Simulation summary

formula  symmetry  case  functional  energy relative to the unstrained cell [meV/atom]  uniaxial stress, positive in tension [GPa]
Rb4SnO4  P-1  +2% [100] uniaxial strain  MACE-MPA-0 (machine-learned potential)  0.494  0.258